crystal, system, functional, remark, change in initial-state As 3d binding energy caused by the defect at one atom 1.4 Å from its centre [eV], change in initial-state O 1s binding energy caused by the defect at one atom 2.7 Å from its centre [eV], change in initial-state Al 2p binding energy caused by the defect at one atom 2.7 Å from its centre [eV], change in initial-state In 3d binding energy caused by the defect at one atom 2.8 Å from its centre [eV], change in initial-state O 1s binding energy caused by the defect at one atom 2.9 Å from its centre [eV], change in initial-state Al 2p binding energy caused by the defect at one atom 3.2 Å from its centre [eV]
Al2O3 on As-terminated In0.5Ga0.5As(001), "As dangling bond (backed by one As, one Ga and one In) with added F (charge -2; at the interface; nearest its centre are As at 1.4 Å, F at 1.4 Å and O at 2.7 Å) in a stack", PBEsol on HSE06 geometries, atoms' shifts narrowly missed their lab check; one small model of the interface; the alloy is an ordered stand-in; the passivant doesn't stay bonded at the defect; the defect has rebonded away from its first site, -1.01, -1.05, -1.12, -0.48, -0.42, -0.51